compound  space group  system  theory  work function [eV]
hexagonal ZrO  P-62m  (10-11) surface, 5.2 Å film  r2SCAN  3.1
MoW  -  (100)-oriented film, about 8 Å thick  r2SCAN  4.0
Pd2Pt2Sn  -  (100)-oriented film, about 9 Å thick ({100} on the underlying tetragonal axes)  vdW-DF-C09  4.8
CrB-type GaSc (1 0 0)  -  15.8 Å film  HISS  3.9
AlPtY (0 1 0)  Pnma, orthorhombic  8.7 Å film  r2SCAN  3.9
Ti5WZn2 (1 0 0)  I4/mmm, tetragonal  9.0 Å film  BEEF-vdW  4.4
Ba5Ga (1 1 0)  P4/mmm, tetragonal  11.7 Å film  r2SCAN  2.3
O2Sb3Sr6  -  (101)-oriented film, about 15 Å thick (on the ordered crystal's own axes)  HSEsol  3.2